| compound | symmetry | method | remark | highest phonon wavenumber at q = 0 (without LO–TO splitting) [cm-1] |
|---|---|---|---|---|
| RuPtZr2Si2 | Pmn21 | DFT-PBEsol | without LO-TO splitting | 388 |